Simulation summary

Compound  Symmetry  Method  Result  measured
Y2Cu  Pnma  r²SCAN  volume 24.8 Å³ per atom  -
hexagonal Fe₃C  P6₃22  r²SCAN  largest atomic moment 2.31 μB; magnetisation 2.00 T; size of the spin polarisation at Fermi level 45 %; lead of parallel spins over the best other order 27 meV per magnetic atom  Fe3C (cementite, Pnma): saturation magnetisation 1.24 T